Simulation summary

Q: What does DD-PBE0 on HSE06 geometries give for the point defect C_Si in quartz (SiO2) in P3221, No. 154 (charge -1, spin 1/2, about C1 symmetry, nucleus: Si with 4 O at 1.60 to 1.63 Å, 2.9 Å from the atom with the most spin) (remark: this charge is never the stable one; the isotropic part lacks core polarization)?
A: The Fermi-contact hyperfine coupling a for silicon-29 is -54.0 MHz and the axial component b of the ²⁹Si hyperfine tensor (A∥ = a + 2b) is -3.83 MHz.

Q: What does LAK on r2SCAN geometries give for an O atom (bonded to 2 In and 1 Ga at 1.80 to 2.10 Å) in InGaZnO4 with an amorphous structure (melt-quench model no. 5, without defects) (remark: such values missed their lab check; a learned potential made the glass)?
A: The C_Q(¹⁷O) is 4.78 MHz.

Q: What does DD-r2SCAN give for the Si_Ga–V_As pair in zinc blende GaAs (total spin moment of 1 μB in the +1 charge state and 0 μB in the 0 charge state) (remark: one charge is never the lowest (negative U))?
A: The configuration-coordinate difference ΔQ between the q = +1 and q = 0 equilibrium geometries is 2.79 amu^½ Å and the maximum atomic displacement between charge states +1 and 0 is 0.29 Å.

Task: estimate the PBEsol ΔSCF on r2SCAN geometries result for an O atom (bonded to 3 Hf at 2.06 to 2.15 Å; 3.6 Å from the defect's centre; 4.5 Å into the amorphous HfO2 from the electrode's outer plane) at Ti on Hf's site (2.1 Å into the amorphous HfO2 from the electrode's outer plane) in a stack of amorphous HfO2/amorphous SiO2 stack sandwiched between TiN(001) electrodes with 1.7 additional oxygen atoms/nm² (remark: atoms' shifts narrowly missed their lab check; one small model of the interface; includes a wider rearrangement of the stack; the oxide's binding energies are probably too high).
Answer: O 1s core-electron binding energy (CEBE) from the Fermi level, with one-line calibration to experiment 531.16 eV